{"formula": "In-Ga-Zn oxide (amorphous, 2:1:2 metal atomic ratio)", "case": "Zn atom (with a share of the trapped electrons; neighbours O at 1.99, 2.06 and 2.14 Å; nearest metal Zn at 2.50 Å; 1.78 Å from the defect) at an O vacancy (charge 0; the missing O was bonded to 1 In, 1 Ga and 2 Zn; nearest metals Zn at 1.6 Å, Ga at 1.8 Å, Zn at 1.8 Å, In at 2.9 Å and Zn at 3.4 Å)", "xc": "r2SCAN ΔSCF", "remark": "not checked against measurements; a learned potential made the glass", "core-electron binding energy shift ΔCEBE of Zn 2p from the Zn mean in the defect-free film [eV]": 0.06}
{"formula": "wurtzite AlN with B on an Al site and O on an N site, paired, at the 180° domain wall on (10-10)", "case": "IDB* zigzag boundary, defect charge q = +1, at (0.333, 0.667, 0) and (0.333, 0.667, -0.5) in units of the non-polar parent's lattice vectors, sheet density of one defect per 93 Å², wall translated with a flat profile", "xc": "HSE06 on r2SCAN+rVV10 geometries", "remark": "not checked against measurements", "E_b of the pristine domain wall (same wall area) [eV]": 3.071}
{"formula": "gaseous Fe(C2H4)(CO)3", "case": "name: tricarbonyl(ethylene)iron", "xc": "ωB97M-V//ωB97X-D3(BJ)", "remark": "a ground state's spin is unsure", "ΔE_relax (cation, neutral geometry → cation geometry) [eV]": -0.78}
{"formula": "amorphous Ga2O3", "case": "Ga atom (bonded to 4 O; 3.93 Å from the defect) at interstitial H (charge -1; as a hydroxyl; nearest metals Ga at 2.4 Å, Ga at 2.5 Å, Ga at 2.5 Å, Ga at 2.6 Å and Ga at 2.7 Å)", "xc": "LAK on r2SCAN geometries", "remark": "such values missed their lab check; a learned potential made the glass; metals trap two of the electrons, and in HSE06 such forms are almost never as stable as charge +1; includes a lasting rearrangement of the glass", "⁷¹Ga quadrupolar coupling constant C_Q [MHz]": 17.7}
{"formula": "amorphous InGaZnO4 of low density (5.53 g/cm³)", "case": "O atom (bonded to 1 In, 2 Ga and 1 Zn; 3.93 Å from the defect) at an O vacancy holding two H (charge +2; as one H on metal and a hydroxyl; the missing O was bonded to 2 In and 1 Zn; nearest metals In at 2.1 Å, In at 2.1 Å, Zn at 2.6 Å, Zn at 3.6 Å and Zn at 3.6 Å)", "xc": "LAK on r2SCAN geometries", "remark": "such values missed their lab check; a learned potential made the glass", "¹⁷O NMR quadrupolar coupling parameter C_Q [MHz]": 3.70}
{"formula": "amorphous Si3N4 with 4.3 NH2 and 4.3 NH per 100 Å² of surface", "case": "reaction [C5H7O2]* + Mo(cht)(CO)3 → [C5H7O2]Mo(cht)(CO)2* + CO (Mo(cht)(CO)3 = tricarbonyl(cycloheptatriene)molybdenum) at a full inhibitor layer of acetylacetone (enol) (bound by Hacac + NH2* → C5H7O2* + NH3; 3.4 per nm²), less one molecule per cell,, lateral cell area: 1.16 nm²", "xc": "rev-vdW-DF2//r2SCAN+rVV10", "remark": "not checked against measurements; its edge-sharing tetrahedra may be unusually reactive; one patch of a glass that a learned potential made; the slab has a lower form", "ΔE_rxn (separated reactants → adsorbed products) [eV]": 0.41, "overall reaction energy, separated reactants to separated products [eV]": 0.55}
{"formula": "the aqueous cleavage of the Si-N bond of Si(OH)3-NHSiH3 (a cluster model of silicon nitride) by acid hydrolysis with H3O⁺", "case": "3 further explicit waters, etchant at 1 mol/L, associative path", "xc": "LC-ωPBE-D3(BJ)/SMD//B3LYP-D4", "remark": "this method missed its lab check; ωB97M-V's Si-N barriers are far below those from measured etch rates", "Δ‡G at 25 °C (greatest increase from the reactants or any preceding local minimum) [kJ mol⁻¹]": 47.5, "log10 of the reaction rate per bond in 1/s from the Eyring equation at 25 °C with 1 M etchant": 4.5}
{"formula": "gaseous HfCp(OH)2", "case": "name: (cyclopentadienyl)dihydroxohafnium", "xc": "ωB97X-D3(BJ)", "Hirshfeld charge q(Hf) [e]": 0.53, "Hirshfeld charge of the cyclopentadienyl ligand [e]": -0.08, "q_Hirshfeld per OH ligand [e]": -0.23, "Hirshfeld N_α − N_β for the Hf atom": 0.84, "cyclopentadienyl ligand spin population from Hirshfeld analysis": 0.13, "Hirshfeld spin per OH ligand": 0.01}